Within r2SCAN, Bi substituting for Y in cubic yttrium(III) oxide (Ia-3, no. 206) (on the Y site with 6 O neighbours at a mean 2.28 Å, net spin 0 μB at charge 0 and 1 μB at charge -1) (remark: one charge is never the lowest (negative U); such barriers missed their lab check, and real ones can be far lower) is found to have a classical thermal barrier for electron capture from the 1D configuration-coordinate model, starting charge state 0 of 0.05 eV and a Marcus-theory energy barrier to electron capture, initial charge 0 of 0.05 eV.

Within HISS, C substituting for O in monoclinic zirconium oxide (on the O site with 3 Zr neighbours at a mean 2.09 Å, net spin 1 μB at charge +1 and 0 μB at charge 0, in a metastable form at charge 0) (remark: one charge is never the lowest (negative U); such barriers missed their lab check, and real ones can be far lower) is found to have a classical thermal barrier for electron capture from the 1D configuration-coordinate model, starting charge state +1 of 0.20 eV and a Marcus-theory energy barrier to electron capture, initial charge +1 of 0.16 eV.

Within r2SCAN, W substituting for Al in α-aluminium oxide (R-3c, no. 167) (net spin 3 μB at charge 0 and 2 μB at charge -1) (remark: a lower state was found; such barriers missed their lab check, and real ones can be far lower) is found to have a classical thermal barrier for electron capture from the 1D configuration-coordinate model, starting charge state 0 of 0.05 eV and a Marcus-theory energy barrier to electron capture, initial charge 0 of 0.06 eV.

Sn substituting for In neighboring a vacant O site in bixbyite indium sesquioxide (on the In site with 6 O neighbours at a mean 2.19 Å, net spin 1 μB at charge +2 and 0 μB at charge +1) was studied in HISS (remark: one charge is never the lowest (negative U); the pair isn't bound at some charges; from an extrapolated curve; such barriers missed their lab check, and real ones can be far lower), where its classical thermal barrier for electron capture from the 1D configuration-coordinate model, starting charge state +2 equals 0.00 eV and its Marcus-theory energy barrier to electron capture, initial charge +2 equals 0.00 eV.

A vacant Ga site neighboring a H interstitial defect in β-gallia (on the Ga site with 4 O neighbours at a mean 1.84 Å, net spin 2 μB at charge 0 and 1 μB at charge -1, in a metastable form at charge 0) was studied in DD-r2SCAN (remark: one charge is never the lowest (negative U); the spin is unsure; the carrier changes its orbital on the way; the host also self-traps holes; from an extrapolated curve; such barriers missed their lab check, and real ones can be far lower), where its classical hole capture barrier at charge -1 from the configuration coordinate diagram equals 0.05 eV.

A C-on-Si antisite neighboring a vacant Si site in 4H-silicon carbide (on the hexagonal site of Si and the hexagonal site of Si, net spin 1 μB at charge +1 and 0 μB at charge 0) was studied in HISS (remark: the same atoms are lower as another defect; may be a broken-symmetry spin state; the spin is unsure; the carrier changes its orbital on the way; such barriers missed their lab check, and real ones can be far lower), where its classical hole capture barrier at charge 0 from the configuration coordinate diagram equals 0.00 eV.

A N interstitial defect in ordered Hf0.5Zr0.5O2 (Pc, no. 7) (net spin 0 μB at charge +3 and 1 μB at charge +2, in a metastable form at charge +2) was studied in HISS (remark: the carrier changes its orbital on the way; one vibration describes it poorly; from an extrapolated curve; such barriers missed their lab check, and real ones can be far lower), where its classical thermal barrier for electron capture from the 1D configuration-coordinate model, starting charge state +3 equals 0.10 eV.

Interstitial Te in zinc-blende CdTe (F-43m) (net spin 1 μB at charge +1 and 0 μB at charge 0) was studied in r2SCAN (remark: such barriers missed their lab check, and real ones can be far lower), where its classical thermal barrier for electron capture from the 1D configuration-coordinate model, starting charge state +1 equals 1.32 eV, its Marcus-theory energy barrier to electron capture, initial charge +1 equals 0.69 eV, its classical hole capture barrier at charge 0 from the configuration coordinate diagram equals 0.00 eV and its Marcus barrier for hole capture in charge state 0 equals 0.01 eV.

Within HSE06, a H interstitial defect in zirconium orthosilicate (I4_1/amd, no. 141) (net spin 1 μB at charge 0 and 0 μB at charge -1, in a metastable form at charge 0) (remark: one charge is never the lowest (negative U); one vibration describes it poorly; such barriers missed their lab check, and real ones can be far lower) is found to have a classical thermal barrier for electron capture from the 1D configuration-coordinate model, starting charge state 0 of 0.07 eV, a Marcus-theory energy barrier to electron capture, initial charge 0 of 0.10 eV, a classical hole capture barrier at charge -1 from the configuration coordinate diagram of 0.55 eV and a Marcus barrier for hole capture in charge state -1 of 0.16 eV.

N substituting for O in hexagonal lanthanum(III) oxide (net spin 0 μB at charge +7 and 1 μB at charge +6, in a metastable form at charge +6) was studied in HSE06 (remark: it has rearranged away from the named sites; one charge is never the lowest (negative U); an unsure charge correction; the carrier changes its orbital on the way; from an extrapolated curve; such barriers missed their lab check, and real ones can be far lower), where its classical thermal barrier for electron capture from the 1D configuration-coordinate model, starting charge state +7 equals 0.03 eV.

Within HSE06, Tc substituting for Ti in rutile titania (P4_2/mnm, no. 136) (net spin 0 μB at charge +3 and 1 μB at charge +2) (remark: depends on the cell's size; such barriers missed their lab check, and real ones can be far lower) is found to have a classical thermal barrier for electron capture from the 1D configuration-coordinate model, starting charge state +3 of 0.59 eV and a Marcus-theory energy barrier to electron capture, initial charge +3 of 0.59 eV.

Within HSE06, a vacant Hf site neighboring a vacant O site in monoclinic hafnium dioxide (P2_1/c, no. 14) (on the O site with 3 Hf neighbours at a mean 2.08 Å, net spin 1 μB at charge +1 and 0 μB at charge 0) (remark: the carrier changes its orbital on the way; the host also self-traps holes; from an extrapolated curve; such barriers missed their lab check, and real ones can be far lower) is found to have a classical hole capture barrier at charge 0 from the configuration coordinate diagram of 0.00 eV.

Ge on Ga's site next to a vacancy of N in wurtzite GaN (P63mc) (net spin 1 μB at charge +1 and 0 μB at charge 0) was studied in DD-r2SCAN (remark: such barriers missed their lab check, and real ones can be far lower), where its classical thermal barrier for electron capture from the 1D configuration-coordinate model, starting charge state +1 equals 0.04 eV, its Marcus-theory energy barrier to electron capture, initial charge +1 equals 0.04 eV, its classical hole capture barrier at charge 0 from the configuration coordinate diagram equals 2.34 eV and its Marcus barrier for hole capture in charge state 0 equals 1.90 eV.

Within DD-r2SCAN, Ge substituting for Si neighboring a Na interstitial defect in α-quartz silicon dioxide (P3_221, no. 154) (net spin 1 μB at charge 0 and 0 μB at charge -1, in a metastable form at charge -1) (remark: one charge is never the lowest (negative U); such barriers missed their lab check, and real ones can be far lower) is found to have a classical thermal barrier for electron capture from the 1D configuration-coordinate model, starting charge state 0 of 0.25 eV and a Marcus-theory energy barrier to electron capture, initial charge 0 of 0.19 eV.

Y on C's site in C (Fd-3m) (net spin 1 μB at charge +2 and 0 μB at charge +1) was studied in DD-r2SCAN (remark: may be a broken-symmetry spin state; the spin is unsure; the carrier changes its orbital on the way; from an extrapolated curve; such barriers missed their lab check, and real ones can be far lower), where its classical hole capture barrier at charge +1 from the configuration coordinate diagram equals 0.00 eV.

As substituting for N in aluminum nitride (net spin 1 μB at charge +1 and 0 μB at charge 0) was studied in HSE06 (remark: from an extrapolated curve; such barriers missed their lab check, and real ones can be far lower), where its classical hole capture barrier at charge 0 from the configuration coordinate diagram equals 0.13 eV.

Within HSE06, an As self-interstitial in gallium(III) arsenide (net spin 0 μB at charge +1 and 1 μB at charge 0, in a metastable form at charge 0) (remark: one vibration describes it poorly; such barriers missed their lab check, and real ones can be far lower) is found to have a classical thermal barrier for electron capture from the 1D configuration-coordinate model, starting charge state +1 of 0.18 eV.

Within HISS, Sb on Si's site next to a vacancy of Si in zinc-blende SiGe (F-43m) (an ordered alloy, net spin 2 μB at charge -1 and 1 μB at charge -2) (remark: the same atoms are lower as another defect; the spin is unsure; it has rearranged away from the named sites; the carrier changes its orbital on the way; one vibration describes it poorly; from an extrapolated curve; such barriers missed their lab check, and real ones can be far lower) is found to have a classical thermal barrier for electron capture from the 1D configuration-coordinate model, starting charge state -1 of 0.02 eV and a classical hole capture barrier at charge -2 from the configuration coordinate diagram of 0.06 eV.

P substituting for Si in sinoite (disilicon dinitride oxide) (net spin 0 μB at charge +1 and 1 μB at charge 0) was studied in r2SCAN (remark: one charge is never the lowest (negative U); such barriers missed their lab check, and real ones can be far lower), where its classical hole capture barrier at charge 0 from the configuration coordinate diagram equals 0.54 eV.

Within HISS, Mn substituting for Ge in tetragonal germanium oxide (net spin 3 μB at charge 0 and 4 μB at charge -1) (remark: such barriers missed their lab check, and real ones can be far lower) is found to have a classical thermal barrier for electron capture from the 1D configuration-coordinate model, starting charge state 0 of 0.21 eV, a Marcus-theory energy barrier to electron capture, initial charge 0 of 0.25 eV, a classical hole capture barrier at charge -1 from the configuration coordinate diagram of 0.51 eV and a Marcus barrier for hole capture in charge state -1 of 0.39 eV.

Within r2SCAN, In substituting for Zn neighboring a vacant O site in zinc(II) oxide (net spin 0 μB at charge +3 and 1 μB at charge +2, in a metastable form at charge +2) (remark: one charge is never the lowest (negative U); the pair isn't bound at some charges; one vibration describes it poorly; one charge would lose its carrier to a band; from an extrapolated curve; such barriers missed their lab check, and real ones can be far lower) is found to have a classical thermal barrier for electron capture from the 1D configuration-coordinate model, starting charge state +3 of 0.00 eV, a Marcus-theory energy barrier to electron capture, initial charge +3 of 0.00 eV and a Marcus barrier for hole capture in charge state +2 of 0.29 eV.

Al on Si's site next to Te on Si's site in diamond cubic Si (Fd-3m) (net spin 0 μB at charge +1 and 1 μB at charge 0) was studied in HISS (remark: depends on the cell's size; from an extrapolated curve; such barriers missed their lab check, and real ones can be far lower), where its classical thermal barrier for electron capture from the 1D configuration-coordinate model, starting charge state +1 equals 0.03 eV.

Sn substituting for Ga neighboring a vacant Ga site in IGZO (P2/m, no. 10) (with its cations ordered, net spin 1 μB at charge -1 and 0 μB at charge -2) was studied in HISS (remark: one charge is never the lowest (negative U); such barriers missed their lab check, and real ones can be far lower), where its classical thermal barrier for electron capture from the 1D configuration-coordinate model, starting charge state -1 equals 0.10 eV, its Marcus-theory energy barrier to electron capture, initial charge -1 equals 0.15 eV and its Marcus barrier for hole capture in charge state -2 equals 0.06 eV.

Within HSE06, Ta on Ga's site in zinc-blende GaP (F-43m) (net spin 2 μB at charge 0 and 1 μB at charge -1) (remark: the spin is unsure; such barriers missed their lab check, and real ones can be far lower) is found to have a classical thermal barrier for electron capture from the 1D configuration-coordinate model, starting charge state 0 of 0.00 eV and a Marcus-theory energy barrier to electron capture, initial charge 0 of 0.00 eV.

Within HSE06, Mg substituting for Si neighboring a Si-on-N antisite in β-silicon nitride (on the N site with 3 Si neighbours at a mean 1.73 Å, net spin 1 μB at charge 0 and 0 μB at charge -1, in a metastable form at charge 0) (remark: it has rearranged away from the named sites; such barriers missed their lab check, and real ones can be far lower) is found to have a classical thermal barrier for electron capture from the 1D configuration-coordinate model, starting charge state 0 of 0.56 eV, a Marcus-theory energy barrier to electron capture, initial charge 0 of 0.37 eV and a Marcus barrier for hole capture in charge state -1 of 1.48 eV.

Within DD-r2SCAN, Cu substituting for In in indium(III) phosphide (net spin 1 μB at charge -1 and 0 μB at charge -2) (remark: from an extrapolated curve; such barriers missed their lab check, and real ones can be far lower) is found to have a classical hole capture barrier at charge -2 from the configuration coordinate diagram of 0.97 eV.

Within HISS, N on O's site in rhombohedral LaAlO3 (R-3c) (net spin 1 μB at charge 0 and 0 μB at charge -1) (remark: such barriers missed their lab check, and real ones can be far lower) is found to have a classical thermal barrier for electron capture from the 1D configuration-coordinate model, starting charge state 0 of 1.23 eV, a Marcus-theory energy barrier to electron capture, initial charge 0 of 1.28 eV and a Marcus barrier for hole capture in charge state -1 of 0.47 eV.